Within r²SCAN+rVV10, C₄H₁₄N₂O₆P₂Zn₂ (P2₁/c, #14) is found to have a 46 component of the elastic stiffness tensor in Voigt notation of 0.7 GPa.
Within r²SCAN+rVV10, C₉H₁₅CoNO₇P₂ (Cc, #9) is found to have a 44 component of the elastic stiffness tensor in Voigt notation of 7.2 GPa, a 55 component of the elastic stiffness tensor in Voigt notation of 18.1 GPa, a 66 component of the elastic stiffness tensor in Voigt notation of 11.5 GPa, a 15 component of the elastic stiffness tensor in Voigt notation of -0.2 GPa, a 25 component of the elastic stiffness tensor in Voigt notation of -2.8 GPa and a 35 component of the elastic stiffness tensor in Voigt notation of -5.3 GPa.
Within r2SCAN meta-GGA, intermetallic LaTa₂Ru₃ (P4/mmm, #123) is found to have a 11 component of the elastic stiffness tensor in Voigt notation of 337 GPa, a 12 component of the elastic stiffness tensor in Voigt notation of 103 GPa, a 13 component of the elastic stiffness tensor in Voigt notation of 94.5 GPa, a 33 component of the elastic stiffness tensor in Voigt notation of 311 GPa, a 44 component of the elastic stiffness tensor in Voigt notation of 46.6 GPa and a 66 component of the elastic stiffness tensor in Voigt notation of 80.7 GPa.
HfTiCSe (P63mc) was studied in r2SCAN meta-GGA, where its 11 component of the elastic stiffness tensor in Voigt notation equals 308 GPa, its 12 component of the elastic stiffness tensor in Voigt notation equals 90.8 GPa, its 13 component of the elastic stiffness tensor in Voigt notation equals 93.4 GPa, its 33 component of the elastic stiffness tensor in Voigt notation equals 330 GPa and its 44 component of the elastic stiffness tensor in Voigt notation equals 135 GPa.